Calculated properties

NpNi3Rb2S6 [Fmmm, No. 69] by DFT (r2SCAN) => valence band edge splitting ΔE_v between spin channels 0.23 eV, width of the fully spin-polarized energy window above the CBM 0.32 eV
Co2Sr2O5 [P1, No. 1] by r2SCAN+U => valence band edge splitting ΔE_v between spin channels 0.14 eV, width of the fully spin-polarized energy window above the CBM 0.55 eV
USrKBr6 [P-31c, No. 163] by r2SCAN+U => valence band edge splitting ΔE_v between spin channels 2.47 eV, width of the fully spin-polarized energy window above the CBM 0.40 eV
ordered Ta0.5Nb1.5P3O12 [R3, No. 146] by DFT (r2SCAN) => valence band edge splitting ΔE_v between spin channels 3.60 eV, width of the fully spin-polarized energy window above the CBM 0.31 eV
Li4RhSiO6 [C2] by DFT (r2SCAN) => valence band edge splitting ΔE_v between spin channels 0.26 eV, width of the fully spin-polarized energy window above the CBM 2.52 eV
SrMnCl6 [C2/c] by r2SCAN+U+rVV10 => valence band edge splitting ΔE_v between spin channels 0.04 eV, width of the fully spin-polarized energy window above the CBM 1.84 eV
Ni3Cs2F8 [C2/m, No. 12] by r2SCAN+U => valence band edge splitting ΔE_v between spin channels 0.12 eV, width of the fully spin-polarized energy window above the CBM 0.12 eV
chromium sulfide bromide [Pmmn, No. 59] by r2SCAN+rVV10 => valence band edge splitting ΔE_v between spin channels 0.43 eV, width of the fully spin-polarized energy window above the CBM 1.02 eV
Nb6UKCl18 [R3, No. 146] by r2SCAN+U => valence band edge splitting ΔE_v between spin channels 0.27 eV, width of the fully spin-polarized energy window above the CBM 0.00 eV
C2H8CuMoN2O4 [P21/c] by r2SCAN+rVV10 => valence band edge splitting ΔE_v between spin channels 0.09 eV, width of the fully spin-polarized energy window above the CBM 1.51 eV
CeHfF7 [P21] by r2SCAN+U => valence band edge splitting ΔE_v between spin channels 4.33 eV, width of the fully spin-polarized energy window above the CBM 0.84 eV
WLiCl6 [P1, No. 1] by r2SCAN+U+rVV10 => valence band edge splitting ΔE_v between spin channels 0.12 eV, width of the fully spin-polarized energy window above the CBM 0.17 eV
C15H16ClCuN3O2 [P-1, No. 2] by r2SCAN+rVV10 => valence band edge splitting ΔE_v between spin channels 0.20 eV, width of the fully spin-polarized energy window above the CBM 0.28 eV
AgNiF3 [R-3] by r2SCAN+U => valence band edge splitting ΔE_v between spin channels 0.18 eV, width of the fully spin-polarized energy window above the CBM 0.09 eV
CrSi4O10 [P-1] by r2SCAN+U => valence band edge splitting ΔE_v between spin channels 1.00 eV, width of the fully spin-polarized energy window above the CBM 1.18 eV
Mn3OF8 [P-1, No. 2] by r2SCAN+U => valence band edge splitting ΔE_v between spin channels 1.29 eV, width of the fully spin-polarized energy window above the CBM 1.94 eV
Rb2Ni(H2P2O7)2·2H2O [P-1, No. 2] by r2SCAN+U => valence band edge splitting ΔE_v between spin channels 0.00 eV, width of the fully spin-polarized energy window above the CBM 0.62 eV
CeLa2Li3S6 [C2/m, No. 12] by DFT (r2SCAN) => valence band edge splitting ΔE_v between spin channels 1.86 eV, width of the fully spin-polarized energy window above the CBM 0.06 eV
CrNa3Rb3Br8 [C2/m, No. 12] by r2SCAN+U+rVV10 => valence band edge splitting ΔE_v between spin channels 1.68 eV, width of the fully spin-polarized energy window above the CBM 1.62 eV
Lu13Gd3O24 [C2, No. 5] by DFT (r2SCAN) => valence band edge splitting ΔE_v between spin channels 0.04 eV, width of the fully spin-polarized energy window above the CBM 0.00 eV
MnVP4O14 [P1, No. 1] by r2SCAN+U => valence band edge splitting ΔE_v between spin channels 0.85 eV, width of the fully spin-polarized energy window above the CBM 0.07 eV
VPb2OF6 [C2/c, No. 15] by r2SCAN+U => valence band edge splitting ΔE_v between spin channels 1.63 eV, width of the fully spin-polarized energy window above the CBM 0.73 eV
NpLa2Rb3Se6 [C2/m, No. 12] by r2SCAN+rVV10 => valence band edge splitting ΔE_v between spin channels 1.25 eV, width of the fully spin-polarized energy window above the CBM 0.14 eV
IrCoKCl6 [C2, No. 5] by r2SCAN+U+rVV10 => valence band edge splitting ΔE_v between spin channels 0.02 eV, width of the fully spin-polarized energy window above the CBM 0.27 eV